At the rev-vdW-DF2 level, AgMg6Rh (100) [I4/mmm, No. 139] (film thickness 11.4 Å) shows a density of states within about 0.2 eV of the Fermi level of 0.413 states/eV per atom. At the PET-OMat-S (machine-learned potential) level, Pd substituting for Ni (Pd_Ni) in BCo2Ni [C2, No. 5] (1-in-8 replacement) shows a substitution energy of 0.75 eV. At the HISS level, C4Hf3W (010) [C2/m, No. 12] (film thickness 8.0 Å) shows a density of states within about 0.2 eV of the Fermi level of 0.225 states/eV per atom. At the DFT-r2SCAN level, Sr substituting for Y (Sr_Y) in Ag2Si2Y [I4/mmm, No. 139] (1-in-5 replacement) shows a density of states within about 0.4 eV of the Fermi level of 0.226 states/eV per atom.